compound; system; functional; remark; total electron impact ionisation cross-section at 70 eV [Å²]; total electron impact ionisation cross-section at 100 eV [Å²]; total electron impact ionisation cross-section at 200 eV [Å²]; total electron impact ionisation cross-section at 500 eV [Å²]; total electron impact ionisation cross-section at 1000 eV [Å²]
gaseous PCl2(NEtMe); name: dichloro(ethylmethylamino)phosphine; binary-encounter-Bethe (BEB) theory on Hartree-Fock orbitals with an ωB97M-V threshold; not checked against measurements; 19.1; 18.5; 14.5; 8.41; 5.07